Simulation summary

## rock-salt lithium hydride, (001) biaxial strain, ε_∥ = +2%, ε_⊥ = 0
MACE-MPA-0 (machine-learned potential) results
energy difference ΔE with respect to the unstrained lattice: 1.936 meV atom⁻¹
avg. in-plane stress (+ = tension): 1.837 GPa

## SnGeBi₄Te₈, sheet, isotropic in-plane strain of +1.2%
DFT (r2SCAN) results
energy difference ΔE with respect to the unstrained lattice: 2.009 meV atom⁻¹
avg. in-plane σ_2D (tension > 0): 1.203 N/m

## rhombohedral bismuth cobaltate [R3c], biaxially strained by +2% in the (0001) plane
MACE-MPA-0 (machine-learned potential) results
remark: doubtful: it relaxed to a cell whose proportions differ from the given one's by over 8%
energy difference ΔE with respect to the unstrained lattice: 6.309 meV atom⁻¹
avg. in-plane stress (+ = tension): 3.972 GPa

## rock-salt lanthanum monoantimonide [Fm3̄m], (001) biaxial strain, ε_∥ = +1.5%, ε_⊥ = 0
PET-OMat-S (machine-learned potential) results
energy difference ΔE with respect to the unstrained lattice: 6.181 meV atom⁻¹
avg. in-plane stress (+ = tension): 1.804 GPa

## BaTiO3 [Amm2], +3% biaxial strain in the (001) plane
MACE-MPA-0 (machine-learned potential) results
energy difference ΔE with respect to the unstrained lattice: 20.73 meV atom⁻¹
avg. in-plane stress (+ = tension): 7.661 GPa

## TaWMoN3 [R3], +3% biaxial strain in the (0001) plane
DFT (r2SCAN) results
energy difference ΔE with respect to the unstrained lattice: 37.71 meV atom⁻¹
avg. in-plane stress (+ = tension): 18.61 GPa

## rhombohedral InGaPSb [R3m], (0001) biaxial strain, ε_∥ = -1.5%, ε_⊥ = 0
DFT-PBEsol results
energy difference ΔE with respect to the unstrained lattice: 5.276 meV atom⁻¹
avg. in-plane stress (+ = tension): -2.107 GPa

## MgIn2HfO6 [P-3m1], +2.25% uniaxial strain along [11-20]
DFT-PBEsol results
energy difference ΔE with respect to the unstrained lattice: 2.300 meV atom⁻¹
σ (uniaxial, tension positive): 2.626 GPa

## O3-NaScO2 [R-3m], +1.5% biaxial strain in the (0001) plane
rSCAN results
energy difference ΔE with respect to the unstrained lattice: 5.255 meV atom⁻¹
avg. in-plane stress (+ = tension): 4.934 GPa

## H2CdO2 [P-3m1], -1.5% uniaxial strain along [0001]
MACE-MPA-0+D3(BJ) (machine-learned potential) results
energy difference ΔE with respect to the unstrained lattice: 0.377 meV atom⁻¹
σ (uniaxial, tension positive): -0.798 GPa

## Cd4SeTe3 [P3m1], -1% biaxial strain in the (0001) plane
DFT-PBEsol results
energy difference ΔE with respect to the unstrained lattice: 1.755 meV atom⁻¹
avg. in-plane stress (+ = tension): -0.752 GPa

## rhombohedral Ti₂Pt₂GeSi [R3m], (0001) biaxial strain, ε_∥ = +1.6%, ε_⊥ = 0
MACE-MPA-0 (machine-learned potential) results
energy difference ΔE with respect to the unstrained lattice: 10.24 meV atom⁻¹
avg. in-plane stress (+ = tension): 5.630 GPa

## cubic aluminium arsenide, biaxially strained by -1% in the (001) plane
PBE+D3 results
energy difference ΔE with respect to the unstrained lattice: 1.597 meV atom⁻¹
avg. in-plane stress (+ = tension): -1.106 GPa

## hexagonal silicon(IV) oxide [P6₂22], (0001) biaxial strain, ε_∥ = +2%, ε_⊥ = 0
DFT-PBEsol results
energy difference ΔE with respect to the unstrained lattice: 9.424 meV atom⁻¹
avg. in-plane stress (+ = tension): 5.433 GPa

## monoclinic CdMnSeTe [Cm], biaxially strained by -1.5% in the (001) plane
SevenNet-l3i5 (machine-learned potential) results
energy difference ΔE with respect to the unstrained lattice: 2.545 meV atom⁻¹
avg. in-plane stress (+ = tension): -0.865 GPa

## platinum(IV) selenide, sheet, isotropic in-plane strain of +4.8%
DFT (r2SCAN) results
energy difference ΔE with respect to the unstrained lattice: 54.12 meV atom⁻¹
avg. in-plane σ_2D (tension > 0): 4.252 N/m

## calcite-type indium(III) borate, (101̄0) biaxial strain, ε_∥ = -4.5%, ε_⊥ = 0
DFT (r2SCAN) results
remark: doubtful
energy difference ΔE with respect to the unstrained lattice: 59.66 meV atom⁻¹

## cubic nickel disilicide [Fm3̄m], biaxially strained by +3% in the (001) plane
PET-MAD-S 1.6 (machine-learned potential) results
energy difference ΔE with respect to the unstrained lattice: 17.17 meV atom⁻¹
avg. in-plane stress (+ = tension): 6.273 GPa

## CoCu [R-3m], +1.5% uniaxial strain along [11-20], other dimensions held
MEAM (force field) results
energy difference ΔE with respect to the unstrained lattice: 2.332 meV atom⁻¹
σ (uniaxial, tension positive): 4.187 GPa

## hexagonal AgIn intermetallic [P6̄m2], (112̄0) biaxial strain, ε_∥ = +2%, ε_⊥ = 0
DFT-PBE results
remark: doubtful
energy difference ΔE with respect to the unstrained lattice: 6.372 meV atom⁻¹

## CdHgS2 [P3m1], -3.6% biaxial strain in the (10-10) plane, other dimensions held
PET-OMAD-S (machine-learned potential) results
energy difference ΔE with respect to the unstrained lattice: 28.06 meV atom⁻¹
avg. in-plane stress (+ = tension): -5.365 GPa

## Mg4ReN4 [P-43m], +1.5% biaxial strain in the (001) plane
MACE-MPA-0 (machine-learned potential) results
energy difference ΔE with respect to the unstrained lattice: 3.547 meV atom⁻¹
avg. in-plane stress (+ = tension): 2.855 GPa

## tetragonal Ti₂Nb₂CN₃ [I4/mmm], under +3.6% shear between [110] and [001]
PET-MAD-S 1.6 (machine-learned potential) results
energy difference ΔE with respect to the unstrained lattice: 3.801 meV atom⁻¹
stress in shear: 3.328 GPa

## orthorhombic Ti₃MoAl₈ intermetallic [Amm2], -1.5% axial strain in the [100] direction
EAM (force field) results
energy difference ΔE with respect to the unstrained lattice: 0.406 meV atom⁻¹
σ (uniaxial, tension positive): -0.529 GPa